DFT results

1. C4NSc8 in R-3m: r²SCAN mean atomic volume 15.8 Å³ per atom
2. CsRbMo3Tc3Sb3Se3 in P21/m: LDA mean atomic volume 24.7 Å³ per atom